| formula | case | theory | remark | result |
|---|---|---|---|---|
| conversion of adsorbed CH₃C(O)C(CH)CH₂ and adsorbed oxygen into adsorbed CH₂C(CH)C(CH₂)O and adsorbed OH on Ru(101̄1) | - | r2SCAN+rVV10//rev-vdW-DF2 | not checked against measurements | reaction energy at infinite separation of the adsorbed species 0.20 eV |
| (110) surface of molybdenum carrying 3.6 Cl per nm² on the terrace | etch step *MoCl2 + *Cl → MoCl3(g) (the Mo is an adatom, and takes Cl from the terrace), 1.12 nm^2 surface supercell | rev-vdW-DF2//r2SCAN+rVV10 | not checked against measurements; other bonds change too | ΔEr for forming the adsorbed products, before they desorb 1.13 eV |